Calculated properties

An N atom (bonded to 2 C and Hf, and to Hf of the surface; one of 2 alike) of intact adsorbed HfCp(NMe2)3 on amorphous HfO2 with a surface fluorine density of 6.7 nm⁻² (coverage 0.84 per nm²) was studied in r²SCAN ΔSCF on r²SCAN+rVV10 geometries (remark: its lab check passed, but had no case like this; one small patch, and a learned potential made the glass; the surface is metastable, as it has a lower form), where its N 1s binding energy (referenced to the vacuum level of the adsorbate-free surface, calibrated to one measured line) equals 403.90 eV.